DFT results

r²SCAN run on tetragonal MoWO6 (P4mm), neutral native oxygen interstitial, 32-atom simulation cell finished: total spin magnetic moment of the cell = 2 Bohr magnetons, maximum atom-resolved spin moment = 1.497 Bohr magnetons
r2SCAN+D3(BJ) run on hexagonal AlBNP (P-6m2), silicon on the aluminum site, 11.1% Si-doped (remark: doubtful: the moment doesn't fit the electron count, so bands are partly filled on this k-mesh) finished: total spin magnetic moment of the cell = 0.556 Bohr magnetons, maximum atom-resolved spin moment = 0.031 Bohr magnetons
LDA run on trigonal BaSr2Ti3O9 (P-3m1), antimony on the titanium site (site 1 of 2), 1 out of 9 (remark: doubtful) finished: total spin magnetic moment of the cell = 0.004 Bohr magnetons, maximum atom-resolved spin moment = 0.001 Bohr magnetons
PBE+D3 run on rhombohedral InAl3O6 (R3), nitrogen on the oxygen site (3-fold site), 4.17% N-doped finished: total spin magnetic moment of the cell = 1 Bohr magnetons, maximum atom-resolved spin moment = 0.268 Bohr magnetons
LDA run on In4Ga2P3Sb3 (P3m1), Ti substituting for Ga (next to 4 P), 25% Ti finished: total spin magnetic moment of the cell = 0.979 Bohr magnetons, maximum atom-resolved spin moment = 0.730 Bohr magnetons
PBE+D3(BJ) run on monoclinic B3N2P (Cm), neutral phosphorus monovacancy (site 2 of 2), 36-atom simulation cell finished: total spin magnetic moment of the cell = 1 Bohr magnetons, maximum atom-resolved spin moment = 0.326 Bohr magnetons
PBEsol run on Sc5InN6 (P-3m1), neutral Sc vacancy (site 1 of 3), 36-atom cell (remark: doubtful: the moment doesn't fit the electron count, so bands are partly filled on this k-mesh) finished: total spin magnetic moment of the cell = 1.627 Bohr magnetons, maximum atom-resolved spin moment = 0.299 Bohr magnetons
PBEsol run on L21 FeCo2Ge, neutral germanium monovacancy, 32-atom simulation cell finished: total spin magnetic moment of the cell = 42.99 Bohr magnetons, maximum atom-resolved spin moment = 2.821 Bohr magnetons
PBE run on rhombohedral Zr3Ge3N8 (R3), neutral germanium monovacancy, 28-atom simulation cell finished: total spin magnetic moment of the cell = 2 Bohr magnetons, maximum atom-resolved spin moment = 0.179 Bohr magnetons
HSE03 run on 6H-SiC, phosphorus on the silicon site (site 3 of 3), 1 out of 24 (remark: doubtful) finished: total spin magnetic moment of the cell = 0.500 Bohr magnetons, maximum atom-resolved spin moment = 0.016 Bohr magnetons
LDA run on trigonal SnTiS4 (P-3m1), arsenic on the sulfur site (next to 3 Ti), 6.25% As-doped (remark: doubtful) finished: total spin magnetic moment of the cell = 0.000 Bohr magnetons, maximum atom-resolved spin moment = 0.000 Bohr magnetons
HSEsol run on ScGe2SbTe5 (P3m1), neutral Te-on-Sb antisite, 36-atom cell (remark: doubtful) finished: total spin magnetic moment of the cell = 0.500 Bohr magnetons, maximum atom-resolved spin moment = 0.110 Bohr magnetons
optB88-vdW run on hexagonal Mg2Pd3O8 (P6_3mc), gold on the palladium site, 1 out of 6 (remark: doubtful: the moment doesn't fit the electron count, so bands are partly filled on this k-mesh) finished: total spin magnetic moment of the cell = 0.878 Bohr magnetons, maximum atom-resolved spin moment = 0.267 Bohr magnetons
PW91 run on wurtzite BeO (P63mc), neutral Be vacancy, under +2.4% of biaxial strain in the (0001) plane, 36-atom cell finished: total spin magnetic moment of the cell = 2 Bohr magnetons, maximum atom-resolved spin moment = 0.241 Bohr magnetons
revPBE run on cubic SrTiO3 (Pm-3m), neutral antisite titanium on the strontium sublattice, 40-atom simulation cell finished: total spin magnetic moment of the cell = 1.98 Bohr magnetons, maximum atom-resolved spin moment = 1.404 Bohr magnetons
PBEsol run on pyrophanite (MnTiO3) (R-3), neutral antisite titanium on the manganese sublattice, 40-atom simulation cell finished: total spin magnetic moment of the cell = 3 Bohr magnetons, maximum atom-resolved spin moment = 4.217 Bohr magnetons
r²SCAN run on zinc-blende BeS, arsenic on the sulfur site, 6.25% As-doped (remark: doubtful) finished: total spin magnetic moment of the cell = 0.109 Bohr magnetons, maximum atom-resolved spin moment = 0.018 Bohr magnetons
r²SCAN run on rhombohedral GaAlO3 (R32), mercury on the aluminum site, 1 out of 8 finished: total spin magnetic moment of the cell = 1 Bohr magnetons, maximum atom-resolved spin moment = 0.185 Bohr magnetons
PBEsol run on orthorhombic Na2NiO2 (Immm), neutral antisite sodium on the nickel sublattice, 35-atom simulation cell finished: total spin magnetic moment of the cell = 1 Bohr magnetons, maximum atom-resolved spin moment = 0.159 Bohr magnetons
PBE run on GaPO4 (I-4), Ge substituting for P, 1 in 5 finished: total spin magnetic moment of the cell = 1.001 Bohr magnetons, maximum atom-resolved spin moment = 0.173 Bohr magnetons
PBE run on c-BP, germanium on the phosphorus site, 1 out of 27 (remark: doubtful: the moment doesn't fit the electron count, so bands are partly filled on this k-mesh) finished: total spin magnetic moment of the cell = 0.608 Bohr magnetons, maximum atom-resolved spin moment = 0.025 Bohr magnetons
PBE run on TiNbCo4 (F-43m), neutral H interstitial, 24-atom cell (remark: doubtful) finished: total spin magnetic moment of the cell = 5.841 Bohr magnetons
PBEsol run on β-Si3N4, boron on the silicon site, 1 out of 12 (remark: doubtful: the moment doesn't fit the electron count, so bands are partly filled on this k-mesh) finished: total spin magnetic moment of the cell = 0.854 Bohr magnetons, maximum atom-resolved spin moment = 0.173 Bohr magnetons
PBEsol run on orthorhombic Mg3Zn5Te8 (Pmm2), neutral magnesium monovacancy (site 2 of 2), 32-atom simulation cell (remark: doubtful: the moment doesn't fit the electron count, so bands are partly filled on this k-mesh) finished: total spin magnetic moment of the cell = 1.334 Bohr magnetons, maximum atom-resolved spin moment = 0.136 Bohr magnetons
r²SCAN run on H4MnO2Cl2 (C2/m), S substituting for Cl, 1 in 8 (remark: not the ground state) finished: total spin magnetic moment of the cell = 19 Bohr magnetons, maximum atom-resolved spin moment = 4.548 Bohr magnetons
PBE run on rhombohedral NaLiNb2O6 (R3), magnesium on the lithium site, 1 out of 4 (remark: doubtful) finished: total spin magnetic moment of the cell = 0.023 Bohr magnetons, maximum atom-resolved spin moment = 0.005 Bohr magnetons
PBEsol run on tetragonal BAlN2 (P-4m2), oxygen on the nitrogen site, (001) biaxial strain ε_∥ = -1% (ordered-cell indexing), 6.25% O (remark: doubtful: the moment doesn't fit the electron count, so bands are partly filled on this k-mesh) finished: total spin magnetic moment of the cell = 0.594 Bohr magnetons, maximum atom-resolved spin moment = 0.061 Bohr magnetons
PBEsol run on Ba3Mn2O8 (R-3m), neutral O vacancy (5-fold site), 26-atom cell finished: total spin magnetic moment of the cell = 10 Bohr magnetons
r2SCAN+rVV10 run on stannite Cu2CoSnS4, chromium on the cobalt site, 1 out of 4 finished: total spin magnetic moment of the cell = 1 Bohr magnetons, maximum atom-resolved spin moment = 3.284 Bohr magnetons
PBE+D3(BJ) run on trigonal W4S5Se3 (P3m1), neutral native tungsten interstitial, 36-atom simulation cell (remark: doubtful) finished: total spin magnetic moment of the cell = 0.421 Bohr magnetons, maximum atom-resolved spin moment = 0.076 Bohr magnetons
PBE run on monoclinic InAl2N3 (P2_1), tin on the indium site, 1 out of 4 (remark: doubtful) finished: total spin magnetic moment of the cell = 0.117 Bohr magnetons, maximum atom-resolved spin moment = 0.019 Bohr magnetons
r²SCAN run on Mg6S2Se3Te (P3m1), Sb substituting for S (site 1 of 2), 1 in 6 finished: total spin magnetic moment of the cell = 0.903 Bohr magnetons, maximum atom-resolved spin moment = 0.209 Bohr magnetons